DFT results

| crystal | symmetry | system | functional | remark | result | measured |
|---|---|---|---|---|---|---|
| B3 BeS | - | (110) surface plane, 5.2 Å slab | PBEsol | - | calculated Eg (direct) 2.431 eV | - |
| trigonal ZrSnS3Se | P3m1, no. 156 | - | LDA | - | calculated widest band gap in the vicinity of the Fermi level 0.324 eV; calculated E_LUMO − E_HOMO 0.324 eV | - |
| orthorhombic AlB2N3 | Imm2, no. 44 | S_{N} defect (4-fold site), 1 out of 15 | PBE+D2 | doubtful: it includes the strain energy of another functional's geometry | energy of substitution 5.88 eV | - |
| GaAlSb2 | R3m | Cd substituting for Al, 1 in 7 | PBEsol | - | energy of substitution 0.74 eV | - |
| monoclinic Co4HfZrSi4 | C2/m, no. 12 | (010) surface plane, 5.6 Å slab | PW91 | doubtful: it includes the strain energy of another functional's geometry | surface energy 2.65 J m⁻² | - |
| hexagonal FeCoP | P-62m, no. 189 | - | LDA | - | total magnetic moment per atom 0.69 μ_B/atom | - |
| SiO2 | Pna21 | - | r²SCAN | - | calculated widest band gap in the vicinity of the Fermi level 6.237 eV; calculated E_LUMO − E_HOMO 6.237 eV | SiO2 (phase not stated): band gap = 9.0 eV (indirect) |
| hexagonal InGaO3 | P6_3/mmc, no. 194 | (10-10) surface plane, 8.6 Å slab | PBEsol+D3(BJ) | - | ionization energy 6.22 eV | - |
| trigonal GaInAsBi | P3m1, no. 156 | (11-20) surface plane, 8.7 Å slab | LDA | - | electron affinity (EA) 4.10 eV | - |
| cubic YN | Fm-3m, no. 225 | (001) surface plane, 12.1 Å slab | PBEsol | doubtful: the gap is so narrow that the bands may be crossed or inverted | calculated bandgap energy 0.06 eV | bulk YN (Fm-3m): band gap = 1.5 eV |
| trigonal Si3CGe2 | P3m1, no. 156 | (11-20) surface plane, 5.5 Å slab | AM05 | doubtful: it includes the strain energy of another functional's geometry | surface energy 0.75 J m⁻² | - |
| triclinic Ga4AlPAs4 | P1, no. 1 | V_{Ga}⁰ defect (site 3 of 4), 30 atoms per supercell, pure elements as reference | PBE | doubtful | defect formation energy 3.13 eV | - |
| cubic Sn3SiC4 | P-43m, no. 215 | - | PBEsol | doubtful: it includes the strain energy of another functional's geometry | energy of mixing ΔE_mix (reference states: SiC and SnC, both in space group F-43m) 62.62 meV/atom | - |
| zinc-blende CdS | F-43m | Se substituting for S, 1 in 16 | AM05 | - | energy of substitution 0.12 eV | - |
| RuB2-type OsB2 | - | - | PBEsol | - | DOS within ~0.2 eV of EF 0.205 states/eV per atom | - |
| WMo | - | (010)-oriented slab, thickness ≈ 9 Å, indexed as {110} in the underlying cubic cell, Ru substituted for the outermost Mo | PBE | - | work function Φ 4.74 eV | - |